DFT results

Compound & Space group & Case & Method & Remark & Result \\
\hline
Ir2In5 & - & (001) film, about 11 Å thick & HISS & - & D(E) averaged from about 0.2 eV below to about 0.2 eV above E$_{F}$ 0.279 states/eV per atom \\
HfSi$_{2}$C$_{3}$(100) slab & Imm2 & 9.6 Å slab & r²SCAN & - & theoretical minimum vertical band gap 1.339 eV \\
Hg$_{2}$STe(110) slab & I$\bar{4}$2d & 6.6 Å slab & HSE06 & - & conduction band minimum below the vacuum level 4.13 eV \\
Ag$_{2}$CdSiS$_{2}$Se$_{2}$(110) slab & Fmm2 & 11.3 Å slab & r²SCAN & - & IP 6.10 eV \\
GaAlNAs & Pmn2$_{1}$ & - & WC & - & D(E) averaged from about 0.4 eV below to about 0.4 eV above E$_{F}$ 0.053 states/eV per atom \\
Hf2SnSe6 & C2/m & sheet, 2 layers & HSE06+D3 & - & cleavage energy E$_{cl}$ 0.24 J/m2 \\
Sr$_{2}$CaAu & Pnma & - & GGA-PBEsol & without LO-TO splitting & highest optical phonon frequency at Γ 178 cm-1 \\
AlB$_{6}$N$_{7}$ & C2 & B-site Ga (site 3 of 3), 1 out of 24 & MS1 & doubtful: it includes the strain energy of another functional's geometry & substitution energy E$_{sub}$ 3.38 eV \\
Sc3InO & Pm-3m & neutral In vacancy, 35-atom cell & HSE12s & - & D(E) averaged from about 0.4 eV below to about 0.4 eV above E$_{F}$ 0.598 states/eV per atom \\
CsNa$_{2}$F$_{3}$(010) slab & Immm & 6.9 Å slab & GGA-PBEsol & - & conduction band minimum below the vacuum level 1.07 eV \\
AlAsSiS & P3m1 & nanosheet, N = 2 layers & r2SCAN+D3(BJ) & doubtful & conduction band minimum below the vacuum level 4.62 eV \\
V$_{2}$Co$_{3}$NiSi$_{6}$ & R3m & neutral antisite vanadium on the Si sublattice (site 6 of 6), 36-atom supercell & HISS & - & D(E) averaged from about 0.4 eV below to about 0.4 eV above E$_{F}$ 0.291 states/eV per atom \\
Ag2CdGeS4 & Pmn21 & Fe substituting for Ag, 1 in 8 & LDA & - & net μ$_{spin}$ per cell 3.074 μB; highest spin magnetic moment among all atomic sites 2.922 μB \\
MoAl & P4/nmm & (100) surface, 9.6 Å film & r²SCAN & - & mean nearest-neighbor separation 2.607 angstrom; extent of the slab's atomic coordinates along the surface normal 8.111 angstrom; shortest nearest-neighbor distance 2.474 angstrom \\
ZnSnAsSb & I2$_{1}$2$_{1}$2$_{1}$ & Zn-site Cd, 1 out of 10 & GGA-PBEsol & - & theoretical energy gap between occupied and unoccupied states 0.000 eV \\
Fe$_{4}$Al$_{3}$B$_{2}$ & P4/mmm & Fe-site Pt (14-fold site), 1 out of 16 & LDA & - & D(E) averaged from about 0.4 eV below to about 0.4 eV above E$_{F}$ 0.455 states/eV per atom \\